Simulation summary

## TiIr4Zn2Ga (P4/mmm), neutral Ti_Ir center, 32-atom simulation cell, with respect to the elemental phases
SG4 results
remark: doubtful: it includes the strain energy of another functional's geometry
formation energy: 0.58 eV